{"compound": "gas-phase reaction Si(CH2tBu)Cl3 → SiCl3 + CH2tBu", "method": "PBE0-D3(BJ)", "bond dissociation enthalpy at 298 K [kJ/mol]": 361.1, "reaction entropy at 298 K and 1 bar [J/(mol K)]": 200}
{"compound": "gas-phase reaction BCl2(OMe) → BCl(OMe) + Cl", "method": "CCSD(T)//PBE0-D3(BJ)", "remark": "not checked against measurements", "bond dissociation enthalpy at 298 K [kJ/mol]": 496.3}